At the r²SCAN level, Si_C near the 4H-SiC(11-20)/SiO2 interface (0.3 Å into the 4H-SiC from interface 2, at a site bonded to 1 O + 3 Si) (remark: one site in one model; one charge is only metastable; includes a wider rearrangement of the stack; its depth differs with its charge; the same calculation in HSE06 missed its lab check) shows an E(0/-1) − EV in terms of the 4H-SiC valence band edge of 3.43 eV. According to harmonic transition-state theory on r²SCAN+rVV10//rev-vdW-DF2, the elementary step TiI4* + AlCl3* → AlCl3I* + TiI3* on the Al-terminated (110) surface of γ-TiAl (remark: the same calculation in rev-vdW-DF2 missed its lab check on barriers; the energy of spin polarization is rev-vdW-DF2's; DFT didn't follow the whole path; the slab's lower magnetic state isn't used) has a log10 of the reverse reaction rate per site in s⁻¹ at unit coverages and 300 °C of 3.4. At the r²SCAN level, the Al vacancy on Al-terminated C15 Al2Sc(111) (ideal cut, lowest-energy termination) (remark: not checked against measurements) shows an attempt frequency ν0 from Vineyard's formula of 22 THz and a magnitude of the imaginary frequency at the transition state of 1.9 THz. According to B2GP-PLYP-D3(BJ)//ωB97X-D3(BJ), the gas-phase dissociation Ru(CO)3(N2) → Ru(CO)3 + N2 (remark: not checked against measurements) has a BDE at 0 K of 0.97 eV. According to HSE06-D3//r²SCAN+rVV10, SiH4 adsorbate on Ge(110) with a complete Ge–H termination layer (coverage 0.74 per nm², intact) (remark: not checked against measurements) has an adsorption energy, negative when adsorption is favourable of -0.22 eV. According to B2GP-PLYP-D3(BJ)//ωB97X-D3(BJ), the gas-phase dissociative ionization e⁻ + i-Si4H10 → SiH(SiH3)2 + SiH3⁺ + 2 e⁻ (remark: not checked against measurements) has a thermodynamic energy threshold E_thr at 0 K of 11.13 eV. At the rev-vdW-DF2//r²SCAN+rVV10 level, the reaction SiH2(NEt2)2 → SiH(NEt2)2* + H* (SiH2(NEt2)2 = bis(diethylamino)silane) on bare W(110) (1.13 nm² cell) (remark: r2SCAN+rVV10 missed its lab check on barriers) shows a saddle-point energy relative to the isolated reactants of -3.40 eV. At the r²SCAN level, diffusion of As-site P via As vacancies in CuAu-I ordered In0.5Ga0.5As (space group P-4m2, #115) (an ordered alloy, path: the lowest for long-range travel within one plane, charge +1) (remark: not checked against measurements) shows an activation barrier for hopping of 2.47 eV. According to r²SCAN, an unsaturated bond on a Ga atom bonded to three N atoms, close to the interface of Al2O3 on Al0.25Ga0.75N(0001) (0.9 Å into the Al0.25Ga0.75N from interface 1, the Ga face, (0001), of Al0.25Ga0.75N against Al2O3, total charge 0, reaction: Ga• + NH3 → Ga-NH2 + H) (remark: one path at one site in one model; the released atom ends up bonded, not free; not checked against measurements) has a relative energy of the transition state (zero: separated neutral dangling bond and NH3 gas molecule) of 2.03 eV and a final-state energy relative to the isolated neutral dangling bond and gas-phase NH3 of 1.64 eV. According to HSE06 on r²SCAN geometries, an O atom (bonded to 1 In, 2 Ga and 1 Zn; to 1 In, 1 Ga and 1 Zn without the defect; 2.47 Å from the defect) at interstitial H (charge -1; as H on metal; nearest metals In at 1.8 Å, Ga at 2.1 Å, Ga at 2.6 Å, Ga at 2.8 Å and Ga at 2.8 Å) in amorphous InGaZnO4 generated with a cooling rate of 3 K/ps (remark: such values missed their lab check; a learned potential made the glass; usually not the lowest form at this charge; includes a lasting rearrangement of the glass) has a ¹⁷O C_Q of 1.88 MHz. According to r²SCAN, hexagonal ZnO (zinc oxide) (space group P63mc, #186) (wurtzite structure, in shear on (11-20) along [0001], other stresses relaxed) (remark: this method missed its lab check; in r2SCAN an instability sets in before the peak) has an ideal shear strength (first maximum of the true stress) of 10.2 GPa and a theoretical shear strength normalised by the shear modulus of 0.260. According to r²SCAN+rVV10, the band of the antisymmetric Si-C stretch of CH3 bonded to Si (mixed with the rock of CH3 bonded to Si; one mode per cell) at the reacting site after the step N-H* + SiMe3(NMe2) → N-SiMe3* + HNMe2 on AlN(10-10), with one NH2 on each top Al and one H on each top N (0.9 nm² cell) (remark: not checked against measurements; the product may have lower forms) has an IR intensity per cell with the field normal to the surface of 0.6 km/mol.